DFT results

Calculations on H in an interstitial position in carbon in No. 227 ([defect] = 1×10²⁰ cm⁻³, q = -1, ignoring scattering from mobile carriers) with PBEsol (partly with r2SCAN force constants) + T-matrix and Boltzmann transport (remark: the same calculation in r2SCAN missed its lab check on dopants that give free carriers; from a small supercell, whose images affect the defect strongly) yield a mean phonon-defect scattering rate at 4 THz (force-constant perturbation only) of 0.16 ns⁻¹, a mean phonon-defect scattering rate at 6 THz (force-constant perturbation only) of 0.86 ns⁻¹, a mean phonon-defect scattering rate at 8 THz (force-constant perturbation only) of 3.1 ns⁻¹, a mean phonon-defect scattering rate at 12 THz (force-constant perturbation only) of 25 ns⁻¹, a mean phonon-defect scattering rate at 16 THz (force-constant perturbation only) of 85 ns⁻¹ and a mean phonon-defect scattering rate at 24 THz (force-constant perturbation only) of 50 ns⁻¹.
With PBEsol (partly with r2SCAN force constants) + T-matrix and Boltzmann transport, we obtain for a Co substitutional on Al in aluminium nitride (defect density 1e20 cm-3, -1 charge state, 3 unpaired spins, electron-phonon scattering not included) (remark: the same calculation in r2SCAN missed its lab check on dopants that give free carriers; the defect's scattering is probably a little low; leaves out scattering by the defect's spin or reorientation) a mean phonon-defect scattering rate at 2 THz (force-constant perturbation only) of 0.21 ns⁻¹, a mean phonon-defect scattering rate at 3 THz (force-constant perturbation only) of 1.1 ns⁻¹, a mean phonon-defect scattering rate at 4 THz (force-constant perturbation only) of 4.0 ns⁻¹, a mean phonon-defect scattering rate at 6 THz (force-constant perturbation only) of 87 ns⁻¹, a mean phonon-defect scattering rate at 8 THz (force-constant perturbation only) of 83 ns⁻¹ and a mean phonon-defect scattering rate at 12 THz (force-constant perturbation only) of 68 ns⁻¹.
With HSE06 (partly with r2SCAN force constants) + T-matrix and Boltzmann transport, we obtain for P on Hf's site in monoclinic HfO2 in P21/c (charge +1, P relaxed off the site, no free-carrier scattering, 1e20 defects/cm³) (remark: the same calculation in r2SCAN missed its lab check on dopants that give free carriers; the defect's scattering is probably a little low; the host's anharmonic force constants fit less well than usual) a mean phonon-defect scattering rate at 1.5 THz (force-constant perturbation only) of 29 ns⁻¹, a mean phonon-defect scattering rate at 2 THz (force-constant perturbation only) of 110 ns⁻¹, a mean phonon-defect scattering rate at 3 THz (force-constant perturbation only) of 130 ns⁻¹, a mean phonon-defect scattering rate at 4 THz (force-constant perturbation only) of 120 ns⁻¹, a mean phonon-defect scattering rate at 6 THz (force-constant perturbation only) of 130 ns⁻¹ and a mean phonon-defect scattering rate at 8 THz (force-constant perturbation only) of 180 ns⁻¹.
With r2SCAN + T-matrix and Boltzmann transport, we obtain for a Hf substitutional on B in cubic boron monoarsenide in No. 216 (off-centre Hf configuration, q = +1, n_def = 1 × 10^20 cm^-3, phonon–electron scattering omitted) (remark: this method missed its lab check on dopants that give free carriers) a mean phonon-defect scattering rate at 1.5 THz (force-constant perturbation only) of 0.75 ns⁻¹, a mean phonon-defect scattering rate at 2 THz (force-constant perturbation only) of 2.6 ns⁻¹, a mean phonon-defect scattering rate at 3 THz (force-constant perturbation only) of 21 ns⁻¹, a mean phonon-defect scattering rate at 4 THz (force-constant perturbation only) of 150 ns⁻¹, a mean phonon-defect scattering rate at 6 THz (force-constant perturbation only) of 92 ns⁻¹ and a mean phonon-defect scattering rate at 8 THz (force-constant perturbation only) of 87 ns⁻¹.
Calculations on a Sb substitutional on Zn in zinc monoxide ([defect] = 1×10²⁰ cm⁻³, q = +1, ignoring scattering from mobile carriers) with HSE06 (partly with r2SCAN force constants) + T-matrix and Boltzmann transport (remark: the same calculation in r2SCAN missed its lab check on dopants that give free carriers; the defect's scattering is probably a little low; the longest shear waves are probably too slow) yield a mean phonon-defect scattering rate at 0.5 THz (force-constant perturbation only) of 0.65 ns⁻¹ and a mean phonon-defect scattering rate at 1 THz (force-constant perturbation only) of 12 ns⁻¹.
Calculations on C on In's site in bixbyite In2O3 in Ia-3 (C2-symmetric In site, charge +1, C relaxed off the site, like an interstitial beside a vacancy, no free-carrier scattering, 1e20 defects/cm³) with PBEsol (partly with r2SCAN force constants) + T-matrix and Boltzmann transport (remark: the same calculation in r2SCAN missed its lab check on dopants that give free carriers; the defect's scattering is probably a little low; rough, as an atom is too loosely held to be harmonic) yield a mean phonon-defect scattering rate at 0.5 THz (force-constant perturbation only) of 0.29 ns⁻¹, a mean phonon-defect scattering rate at 1 THz (force-constant perturbation only) of 5.6 ns⁻¹, a mean phonon-defect scattering rate at 1.5 THz (force-constant perturbation only) of 73 ns⁻¹, a mean phonon-defect scattering rate at 2 THz (force-constant perturbation only) of 100 ns⁻¹, a mean phonon-defect scattering rate at 3 THz (force-constant perturbation only) of 150 ns⁻¹ and a mean phonon-defect scattering rate at 4 THz (force-constant perturbation only) of 130 ns⁻¹.
Calculations on Fe in an interstitial position in 4H-carborundum (4H polytype, -2 charge state, defect concentration 1×10²⁰ cm⁻³, free-carrier scattering neglected) with r2SCAN + T-matrix and Boltzmann transport (remark: this method missed its lab check on dopants that give free carriers; the defect's scattering is probably a little low) yield a mean phonon-defect scattering rate at 2 THz (force-constant perturbation only) of 0.10 ns⁻¹, a mean phonon-defect scattering rate at 3 THz (force-constant perturbation only) of 0.51 ns⁻¹, a mean phonon-defect scattering rate at 4 THz (force-constant perturbation only) of 1.6 ns⁻¹, a mean phonon-defect scattering rate at 6 THz (force-constant perturbation only) of 7.6 ns⁻¹, a mean phonon-defect scattering rate at 8 THz (force-constant perturbation only) of 52 ns⁻¹ and a mean phonon-defect scattering rate at 12 THz (force-constant perturbation only) of 77 ns⁻¹.
With r2SCAN + T-matrix and Boltzmann transport, we obtain for Sc on Zn's site in ZnInGaO4 in R3m (ordered model, charge +1, no free-carrier scattering, 1e20 defects/cm³) (remark: this method missed its lab check on dopants that give free carriers; the defect's scattering is probably a little low; the real, disordered material conducts heat much less well) a mean phonon-defect scattering rate at 0.5 THz (force-constant perturbation only) of 0.0027 ns⁻¹, a mean phonon-defect scattering rate at 1 THz (force-constant perturbation only) of 0.032 ns⁻¹, a mean phonon-defect scattering rate at 1.5 THz (force-constant perturbation only) of 0.18 ns⁻¹, a mean phonon-defect scattering rate at 2 THz (force-constant perturbation only) of 0.72 ns⁻¹, a mean phonon-defect scattering rate at 3 THz (force-constant perturbation only) of 20 ns⁻¹ and a mean phonon-defect scattering rate at 4 THz (force-constant perturbation only) of 10 ns⁻¹.
With PBEsol (partly with r2SCAN force constants) + T-matrix and Boltzmann transport, we obtain for Hf on Ge's site in zinc-blende GeSi in F-43m (ordered model, neutral, Hf relaxed off the site, 1e20 defects/cm³) (remark: the same calculation in r2SCAN missed its lab check; from a small supercell, whose images affect the defect strongly; the real, disordered material conducts heat much less well) a mean phonon-defect scattering rate at 0.5 THz (force-constant perturbation only) of 0.064 ns⁻¹, a mean phonon-defect scattering rate at 1 THz (force-constant perturbation only) of 1.2 ns⁻¹, a mean phonon-defect scattering rate at 1.5 THz (force-constant perturbation only) of 8.7 ns⁻¹, a mean phonon-defect scattering rate at 2 THz (force-constant perturbation only) of 110 ns⁻¹, a mean phonon-defect scattering rate at 3 THz (force-constant perturbation only) of 81 ns⁻¹ and a mean phonon-defect scattering rate at 4 THz (force-constant perturbation only) of 66 ns⁻¹.
With HSE06 (partly with r2SCAN force constants) + T-matrix and Boltzmann transport, we obtain for a C substitutional on B in c-boron monophosphide (neutral charge state, 1 unpaired electron, defect concentration 1 × 10²⁰ cm⁻³) (remark: the same calculation in r2SCAN missed its lab check; leaves out scattering by the defect's spin or reorientation; from a small supercell, whose images affect the defect strongly) a mean phonon-defect scattering rate at 1.5 THz (force-constant perturbation only) of 0.0092 ns⁻¹, a mean phonon-defect scattering rate at 2 THz (force-constant perturbation only) of 0.029 ns⁻¹, a mean phonon-defect scattering rate at 3 THz (force-constant perturbation only) of 0.15 ns⁻¹, a mean phonon-defect scattering rate at 4 THz (force-constant perturbation only) of 0.47 ns⁻¹, a mean phonon-defect scattering rate at 6 THz (force-constant perturbation only) of 2.9 ns⁻¹ and a mean phonon-defect scattering rate at 8 THz (force-constant perturbation only) of 7.7 ns⁻¹.
Calculations on an In substitutional on Si in beta-trisilicon tetranitride in No. 176 ([defect] = 1×10²⁰ cm⁻³, q = -1, ignoring scattering from mobile carriers) with r2SCAN + T-matrix and Boltzmann transport (remark: this method missed its lab check on dopants that give free carriers; the defect's scattering is probably a little low; this method makes the pure crystal's conductivity far too high) yield a mean phonon-defect scattering rate at 2 THz (force-constant perturbation only) of 0.90 ns⁻¹, a mean phonon-defect scattering rate at 3 THz (force-constant perturbation only) of 13 ns⁻¹, a mean phonon-defect scattering rate at 4 THz (force-constant perturbation only) of 23 ns⁻¹, a mean phonon-defect scattering rate at 6 THz (force-constant perturbation only) of 190 ns⁻¹, a mean phonon-defect scattering rate at 8 THz (force-constant perturbation only) of 170 ns⁻¹ and a mean phonon-defect scattering rate at 12 THz (force-constant perturbation only) of 120 ns⁻¹.
With PBEsol (partly with r2SCAN force constants) + T-matrix and Boltzmann transport, we obtain for a Mg substitutional on Ga in beta-gallium sesquioxide (octahedrally coordinated Ga site, q = -1, defect density 1e20 cm⁻³, without phonon-carrier scattering) (remark: the same calculation in r2SCAN missed its lab check on dopants that give free carriers; the defect's scattering is probably a little low; the longest shear waves are probably too slow) a mean phonon-defect scattering rate at 1 THz (force-constant perturbation only) of 0.034 ns⁻¹.
With r2SCAN + T-matrix and Boltzmann transport, we obtain for Sn on P's site in zinc-blende InP in F-43m (charge -1, no free-carrier scattering, 1e20 defects/cm³) (remark: this method missed its lab check on dopants that give free carriers; the defect's scattering is probably a little low) a mean phonon-defect scattering rate at 0.5 THz (force-constant perturbation only) of 0.022 ns⁻¹, a mean phonon-defect scattering rate at 1 THz (force-constant perturbation only) of 0.57 ns⁻¹, a mean phonon-defect scattering rate at 1.5 THz (force-constant perturbation only) of 15 ns⁻¹, a mean phonon-defect scattering rate at 2 THz (force-constant perturbation only) of 63 ns⁻¹ and a mean phonon-defect scattering rate at 3 THz (force-constant perturbation only) of 39 ns⁻¹.
Calculations on an Er substitutional on Mg in magnesium monoxide ([defect] = 1×10²⁰ cm⁻³, q = +1, ignoring scattering from mobile carriers) with PBEsol (partly with r2SCAN force constants) + T-matrix and Boltzmann transport (remark: the same calculation in r2SCAN missed its lab check on dopants that give free carriers; the defect's scattering is probably a little low) yield a mean phonon-defect scattering rate at 2 THz (force-constant perturbation only) of 0.066 ns⁻¹, a mean phonon-defect scattering rate at 3 THz (force-constant perturbation only) of 0.48 ns⁻¹, a mean phonon-defect scattering rate at 4 THz (force-constant perturbation only) of 2.0 ns⁻¹, a mean phonon-defect scattering rate at 6 THz (force-constant perturbation only) of 13 ns⁻¹, a mean phonon-defect scattering rate at 8 THz (force-constant perturbation only) of 74 ns⁻¹ and a mean phonon-defect scattering rate at 12 THz (force-constant perturbation only) of 180 ns⁻¹.
Calculations on a Sb substitutional on In in indium monoarsenide ([defect] = 1×10²⁰ cm⁻³, q = +2, ignoring scattering from mobile carriers) with HSE06 (partly with r2SCAN force constants) + T-matrix and Boltzmann transport (remark: the same calculation in r2SCAN missed its lab check on dopants that give free carriers; the defect's scattering is probably a little low) yield a mean phonon-defect scattering rate at 0.5 THz (force-constant perturbation only) of 0.012 ns⁻¹, a mean phonon-defect scattering rate at 1 THz (force-constant perturbation only) of 0.33 ns⁻¹, a mean phonon-defect scattering rate at 1.5 THz (force-constant perturbation only) of 20 ns⁻¹ and a mean phonon-defect scattering rate at 2 THz (force-constant perturbation only) of 40 ns⁻¹.
With r2SCAN + T-matrix and Boltzmann transport, we obtain for Sb on Ga's site in zinc-blende GaAs in F-43m (charge +1, 1 unpaired electron, no free-carrier scattering, 1e20 defects/cm³) (remark: this method missed its lab check on dopants that give free carriers; the defect's scattering is probably a little low; leaves out scattering by the defect's spin or reorientation) a mean phonon-defect scattering rate at 0.5 THz (force-constant perturbation only) of 0.29 ns⁻¹, a mean phonon-defect scattering rate at 1 THz (force-constant perturbation only) of 10 ns⁻¹, a mean phonon-defect scattering rate at 1.5 THz (force-constant perturbation only) of 220 ns⁻¹, a mean phonon-defect scattering rate at 2 THz (force-constant perturbation only) of 80 ns⁻¹, a mean phonon-defect scattering rate at 3 THz (force-constant perturbation only) of 38 ns⁻¹ and a mean phonon-defect scattering rate at 4 THz (force-constant perturbation only) of 5.2 ns⁻¹.